DFT results

- C$_{4}$H$_{8}$I$_{4}$Sn (space group P$\bar{4}$2$_{1}$c), under 3 GPa: HSE06+D3(BJ) computed energy band gap 3.99 eV
- intermetallic Fr$_{3}$CuAg$_{2}$Bi$_{2}$ (space group C2/m), ordered C2/m structure with 33% unlike-atom pairs: r2SCAN (remark: doubtful: it includes the strain energy of another functional's geometry) E$_{f}$ -0.24 eV per atom
- CBrN (space group P4/nmm), under 1 GPa: DD-PBE0 computed lowest direct bandgap 8.643 eV
- potassium hafnium telluride KHfTe$_{2}$ (space group R3m): r2SCAN elastic constant C$_{13}$ 25.30 GPa, elastic constant C$_{33}$ 66.67 GPa, elastic constant C$_{44}$ 23.17 GPa, isotropic Poisson ratio (VRH) 0.260, longitudinal sound velocity v$_{l}$ (polycrystalline) 3.267 km s⁻¹, polycrystalline transverse sound velocity 1.860 km s⁻¹